{"compound": "Al5 As4 P1", "space_group": "Imm2, #44", "method": "DFT (LDA)", "calculated minimum direct energy gap [eV]": 1.318}